Calculated properties

Formula; Space group; Theory; Net magnetic moment [μB/atom]
Cl4 Te1 Tl2; #123; r2SCAN+rVV10; 0.00
NaZnP; Pnma; LAK; 0.00